Calculated properties

Hf-Zr-Ag compound HfZrAg (I4mm), (1 0 0) surface plane, 8.0-Å-thick slab
functional: DFT (PBEsol)
calculated bandgap: 0.00 eV

Au2Ag2GeSb3 (P4/mmm)
functional: TPSS
calculated bandgap: 0.00 eV